First-principles data

| Formula | Case | Theory | Electron affinity (EA) [eV] |
|---|---|---|---|
| wurtzite CSi (10-10) | 5.4 Å film, hydrogen-capped | rSCAN | 1.43 |